Calculations on Hf2CoAl8 (space group P4/mmm) (temperature: 1600) with PET-MAD, by classical dynamics yield a mean linear thermal expansion from 300 K to 1600 K in dynamics under a universal potential of 13.9 10⁻⁶/K.